HSE06 (partly with r2SCAN force constants) + T-matrix and Boltzmann transport predicts that a Hf substitutional on C (Hf_C) in 4H-SiC (4H phase, hexagonal carbon site, charge state 0, Hf displaced on relaxation as in a vacancy-interstitial pair, averaged over crystal directions) (remark: the same calculation in r2SCAN missed its lab check; from a small supercell, whose images affect the defect strongly) has a defect concentration n_d that lowers κ_L by 10% at room temperature of 9.4e+17 cm⁻³ and a defect concentration n_d that lowers κ_L by 50% at room temperature of 1.6e+19 cm⁻³.